gaseous GeMe2(vinyl), name: dimethyl(vinyl)germanium; binary-encounter-Bethe (BEB) theory on G0W0 levels//ωB97X-D3(BJ) (remark: not checked against measurements); kiz (Maxwellian, Te = 2 eV): 7.8e-16 m³/s; kiz (Maxwellian, Te = 3 eV): 4.8e-15 m³/s; kiz (Maxwellian, Te = 5 eV): 2.6e-14 m³/s; kiz (Maxwellian, Te = 10 eV): 1.2e-13 m³/s
gaseous RhCp(cod), name: (1,5-cyclooctadiene)(cyclopentadienyl)rhodium; binary-encounter-Bethe (BEB) theory on G0W0 levels//ωB97X-D3(BJ) (remark: not checked against measurements); kiz (Maxwellian, Te = 2 eV): 2.4e-15 m³/s; kiz (Maxwellian, Te = 3 eV): 1.4e-14 m³/s; kiz (Maxwellian, Te = 5 eV): 7.3e-14 m³/s; kiz (Maxwellian, Te = 10 eV): 3.3e-13 m³/s